DFT results

Within rev-vdW-DF2, Ru(CO)<sub>5</sub> adsorbed on H-precovered Ru(0001) with 7.5 H atoms per nm² (1.59 nm² surface supercell) (remark: a ligand is bound by another atom than usual; it may split as it lands) is found to have a net charge of the adsorbed species by Bader analysis of -1.12 e, a ΔWF on adsorption of 0.28 eV and a wavenumber of the stiffest harmonic adsorbate mode of 2031 cm^-1.

An N atom (bonded to 3 H, and to Al of the surface; donating an H bond to N) of intact adsorbed NH3 on bare AlN (10-10) substrate (coverage 1.08 × 10¹⁴ cm⁻²) was studied in HSE06 ΔSCF on r²SCAN+rVV10 geometries (remark: not checked against measurements), where its N 1s core-level shift with respect to N bound to 3 H atoms in gaseous NH<sub>3</sub> equals 0.23 eV.

Within r2SCAN, a hafnium substitutional on silicon adjacent to a phosphorus substitutional on silicon in β-Si<sub>3</sub>N<sub>4</sub> (charge -1, C1 but nearly Cs symmetry, atom: the defect's P, with 3 N and 2 Si as neighbours) (remark: the structure may be metastable in r2SCAN) is found to have a largest principal self-force constant with all other atoms frozen of 46.5 eV/Å², a middle eigenvalue of the on-site force-constant matrix with all other atoms held fixed of 32.8 eV/Å² and an on-site force constant along the softest direction (all other atoms fixed) of 20.7 eV/Å².

gaseous IrI(CO)2⁻ (doublet, anion of: dicarbonyliodoiridium) was studied in ωB97X-D3(BJ), where its min. Hirshfeld spin on one CO ligand equals 0.15 and its Hirshfeld spin pop. per CO ligand (max) equals 0.18.

Within r²SCAN ΔSCF, a Zn atom (neighbours O at 1.84, 1.88 and 1.90 Å; nearest metal Zn at 3.02 Å; 2.11 Å from the defect) at an O vacancy (charge +2; the missing O was bonded to 2 Ga and 1 Zn; nearest metals Zn at 2.1 Å, Ga at 2.7 Å, Ga at 2.9 Å, Ga at 3.3 Å and Ga at 3.3 Å) in amorphous phase of In-Ga-Zn-O with 1:2:1 cation stoichiometry (remark: not checked against measurements; a learned potential made the glass; includes a lasting rearrangement of the glass; without the cell's charged background, about 0.2 eV higher per unit of positive charge) is found to have a Zn 2p core-level shift (CLS) from the mean Zn binding energy in the pristine film of 0.44 eV.

Within PBEsol on HSE06 geometries, the oxygen–vacancy pair in diamond (C) (-1 charge state, S = 3/2, symmetry close to Cs) (remark: such values missed their lab check; the ground state is unsure; not corrected for spin contamination) is found to have a spin-spin dipolar zero-field splitting parameter D of -1063 MHz and a magnitude of the zero-field splitting parameter E (spin-spin contribution only) of 233 MHz.

An O atom (bonded to 2 In and 2 Ga at 1.87 to 2.30 Å) in amorphous phase of In-Ga-Zn-O with 2:2:1 cation stoichiometry (pristine, quenched model 5) was studied in LAK on r²SCAN geometries (remark: such values missed their lab check; a learned potential made the glass), where its ¹⁷O quadrupolar coupling constant C_Q equals -1.70 MHz.

Within scalar-relativistic CCSD(T), an isolated pair of neutral Zr and In atoms (lowest electronic state found, head-on collision, by centre-of-mass energy) (remark: not checked against measurements) is found to have a minimum interatomic separation R<sub>min</sub> in a collision at 1 eV of 2.229 Å, a minimum interatomic separation R<sub>min</sub> in a collision at 3 eV of 2.058 Å, a minimum interatomic separation R<sub>min</sub> in a collision at 30 eV of 1.518 Å and a minimum interatomic separation R<sub>min</sub> in a collision at 100 eV of 1.201 Å.

Within DLPNO-CCSD(T)/CBS//B3LYP-D4 plus ωB97M-V/SMD solvation, the aqueous cleavage of the Si-P bond of SiH2(OH)-PH2 (a cluster model of phosphorus-doped silicon) by water (3 further explicit waters, in pure water, associative path) (remark: this method missed its lab check) is found to have a Gibbs energy of activation at 25 °C taken as the largest increase from the reactants or any preceding minimum of 107.5 kJ/mol and a log₁₀(k<sub>TST</sub>/s⁻¹) per bond (pure H₂O, 25 °C) of -6.0.

Zr<sub>4</sub>Al<sub>3</sub> (space group P6/mmm, #191) (Al-rich by 0.2 at.%) was studied in RPBE + transition-state theory with r²SCAN vibrations (remark: the same calculation in r2SCAN missed its lab check on diffusion in compounds; leaves out a mechanism that could be faster; a lower path may exist), where its activation energy for net-transport (non-tracer) diffusion of whole formula units in the basal plane at 300 °C equals 4.16 eV, its lg(D<sub>⊥c</sub>/(cm²/s)) for net, non-tracer transport of complete formula units, T = 100 °C equals -57.9, its lg(D<sub>⊥c</sub>/(cm²/s)) for net, non-tracer transport of complete formula units, T = 300 °C equals -38.3 and its lg(D<sub>⊥c</sub>/(cm²/s)) for net, non-tracer transport of complete formula units, T = 400 °C equals -32.9.

a free-standing θ-Al<sub>2</sub>O<sub>3</sub>(001) slab (C2/m) with 3 cation layers (hkl relative to a 11.8 Å × 2.9 Å × 5.6 Å cell, unpassivated) was studied in r²SCAN on r²SCAN+rVV10 geometries (remark: not checked against measurements), where its γ<sub>surf</sub> (mean of both faces) equals 2.07 J/m^2, its energy relative to the bulk α (corundum, R-3c) phase equals 790.0 meV per cation, its energy of the crystal that it was cut from relative to the bulk α (corundum, R-3c) phase equals 54.6 meV per cation and its size of the vacuum-level shift from one face to the other equals 0.65 eV.

Si substituting for Al at the metastable form of the coincidence interface of RuAl(110) with O-terminated α-quartz SiO2(0001) (one solute atom per 1.26 nm², matched at 10:6 surface cells, rotated by 0°, SiO2 strained by 1.1% and -1%) was studied in r2SCAN (remark: not checked against measurements; an idealized interface, with no sites tried inside the SiO2; the partner has distorted; the clean interface may be only metastable; may not be fully relaxed; the host has moments that may be an artifact; the interface was relaxed in a higher electronic state), where its minimum segregation energy over all sites, relative to a substitutional site in bulk RuAl (negative if bound) equals -0.27 eV.

The hydrogen interstitial adjacent to the hydrogen interstitial in hexagonal La<sub>2</sub>O<sub>3</sub> (space group P-3m1, #164) (minimum-energy configuration at every charge state) was studied in DD-r²SCAN (remark: not checked against measurements), where its defect relaxation volume in charge state +2 at E<sub>F</sub> = E<sub>VBM</sub> equals 17.2 Å^3, its relaxation volume (charge state +2, electron reservoir at the CBM) equals 18.2 Å^3, its strain derivative of the defect formation energy, dE_f/dε, for biaxial tension in the (001) plane, q = +2, E<sub>F</sub> at the VBM equals -62 meV/%, its minimum ∂E<sub>form</sub>/∂ε over orientations, uniaxial tension along [100] with lateral relaxation, charge state +2, Fermi level at E<sub>v</sub> equals -21 meV/% and its maximum strain derivative of the defect formation energy over orientations, uniaxial tension along [100], charge state +2, Fermi level at the VBM equals 5 meV/%.

A ruthenium substitutional on tungsten in 2H-WSe<sub>2</sub> was studied in DD-RSH-CAM, where its free-to-bound emission linewidth at 300 K (electron capture in charge state +1) equals 0.22 eV.

Within PBEsol ΔSCF on r²SCAN+rVV10 geometries, a surface Ni atom (bonded to 6 Al and 4 Ni, and to Si and I of the adsorbate; 0.1 Å above the adsorbate-free surface's top heavy atom) beside reacted SiI4 (split into Si (on Al and Ni) and 4 × I (on Al and Ni)) on bare NiAl (110) substrate (coverage 1.08 × 10¹⁴ cm⁻²) (remark: its lab check passed, but had no case like this; other products may be lower) is found to have an E<sub>B</sub>(Ni 2p3/2) (E<sub>F</sub> = 0, calibrated to one experimental line) of 852.83 eV and a Ni 2p3/2 core-level shift with respect to the substrate line of -0.04 eV.

Within rev-vdW-DF2, an ordered monolayer of the phosphonic acid C10H6F17O3P (R-PO(OH)2 → RPO3H* + ½ H2, R = 1H,1H,2H,2H-perfluorodecyl) on bare Cu(111) surface (grafting density 3.64 molecules/nm², 2 per simulation cell) is found to have a number of gauche defects in the chains of 0 per cell, a mean number of surface anchoring bonds of 2.5 per molecule and an average O–Cu bond length (molecule–surface) of 2.11 Å.

In in place of one Ta atom 3.3 Å below the Si-terminated TaSi2(10-12) surface was studied in rev-vdW-DF2 (remark: this method missed its lab check on pure metals), where its In-on-Ta defect formation energy E<sub>f</sub> (chemical potentials: gas-phase InH<sub>3</sub> − 3/2 H<sub>2</sub> for In, elemental solid for Ta) equals 1.83 eV and its E<sub>seg</sub> (vs. equivalent site 4.2 Å deep, negative when this site is preferred) equals -0.47 eV.

Within r²SCAN+rVV10//rev-vdW-DF2, a NbSi<sub>2</sub>(10-12) slab (space group P6<sub>4</sub>22, #181) (outer planes as cut: NbSi/Si/Si/Si at depths of 0.0/0.4/0.8/0.9 Å) (remark: not checked against measurements; the surface reconstructs far from this termination) is found to have a γ<sub>surf</sub> (at mid-range chemical potentials) of 2.58 J/m^2.

the gas-phase ion-pair formation e⁻ + RuI(CO)2 → RuI(CO)⁻ + CO⁺ + e⁻ was studied in r²SCAN-D4//ωB97X-D3(BJ) (remark: not checked against measurements), where its 0 K thermochemical limit for the reaction equals 13.65 eV.

CCCHCHCC on (131)-oriented C54 TiSi<sub>2</sub> with a mixed Si/Ti terminating layer (crystal axes chosen so that a < b < c) was studied in r²SCAN+rVV10//rev-vdW-DF2 (remark: the same calculation in rev-vdW-DF2 missed its lab check), where its reaction energy of formation from gaseous CH<sub>4</sub> and gaseous H<sub>2</sub> equals 8.06 eV.

Within DLPNO-CCSD(T)/CBS//B3LYP-D4 plus ωB97M-V/SMD solvation with no outer waters, [CdF<sub>2</sub>(H<sub>2</sub>O)<sub>4</sub>](aq) + F⁻(aq) ⇌ [CdF<sub>3</sub>(H<sub>2</sub>O)<sub>2</sub>]⁻(aq) + 2 H<sub>2</sub>O (remark: the same calculation in ωB97M-V/SMD missed its lab check; the method's mean absolute error on like measurements is 9.5 log units) is found to have a log10 of the complex formation constant at 25 °C of 11.4.

Within transition-state theory on rev-vdW-DF2//r²SCAN+rVV10, HfCl4 adsorbed on a full inhibitor layer of 3-hexyne (bound by hexyne + H* → C6H11*; 2.5 per nm²) on amorphous HfO2 with 6.7 OH per nm² (1.19 nm² cell) (remark: not checked against measurements; one patch of a glass that a learned potential made; with estimated vibrations) is found to have a k<sub>B</sub> T² d ln k<sub>des</sub>/dT for molecular desorption at 250 °C of 1.01 eV, a base-10 logarithm of the rate constant for desorption of the intact molecule in s⁻¹ at 150 °C of 5.2, a base-10 logarithm of the rate constant for desorption of the intact molecule in s⁻¹ at 250 °C of 7.6 and a base-10 logarithm of the rate constant for desorption of the intact molecule in s⁻¹ at 350 °C of 9.1.

Within ωB97M(2)//PBE0-D3(BJ), the gas-phase reaction AlMe2Cl(AsH3) → AlMe2Cl + AsH3 (remark: this method missed its lab check) is found to have a bond dissociation enthalpy (BDE) at 298 K of 36.1 kJ/mol.

gaseous As(tBu)Cl2 (name: (tert-butyl)dichloroarsine) was studied in ωB97X-D3(BJ), where its q<sub>Hirshfeld</sub>(As) equals 0.29 e, its Hirshfeld partial charge of the t-Bu group equals -0.01 e and its net charge on each Cl atom from Hirshfeld population analysis equals -0.14 e.